DFT results

At the GW (G₀W₀@r²SCAN) level, CuNi₉O₁₀ (P1̄) shows a magnitude of the valence-band-edge exchange splitting of 0.63 eV, a separation of the spin-resolved conduction band edges E_c↑ and E_c↓ of 1.22 eV, a quasiparticle weight at the valence band maximum of 0.65 and a Z(CBM) of 0.62.